With r2SCAN+rVV10, we obtain for Ra2P2Se6 (space group R-3m, No. 166) a ρ_calc of 5.64 g/cm³, an energy relative to the most stable decomposition products of 23 meV/atom and a cohesion energy of 3.83 eV per atom. Calculations on Be2B2O3 (space group I41/amd, No. 141) with r2SCAN yield a ρ_calc of 3.01 g/cm³, an energy relative to the most stable decomposition products of 408 meV/atom and a cohesion energy of 6.01 eV per atom.